platinum dialuminide (space group Fm-3m, cubic), cubic fluorite, under negative hydrostatic pressure by RPBE (remark: not checked against measurements; in r2SCAN an instability sets in before the peak) → ideal hydrostatic tensile strength (first peak of the true stress) 18.6 GPa, engineering mean linear strain at the peak stress 14 %
surface-hydroxylated (0001) α-Al2O3 (areal density of bridging OH = 15.3 nm⁻²), C atom (in C6H14O3V; bonded to H, O and 2 C; one of 2 alike) of the adsorbed product of the step O-H* + VO(OiPr)3 → O-VO(OiPr)2* + iPrOH, at a coverage of 0.73/nm² by HSE06 ΔSCF on r2SCAN+rVV10 geometries (remark: not checked against measurements; the product may have lower forms) → core-level C 1s binding-energy shift (relative to C bonded to H, O and 2 C in gaseous VO(OiPr)3) -0.75 eV